## Al2MgSiN4(210) (Pmn21)
r2SCAN+rVV10 results
surface energy per unit area: 2.53 J/m2

## MnZn3S4 (P3m1)
r2SCAN+rVV10 results
net magnetic moment μ: 0.00 μ_B/atom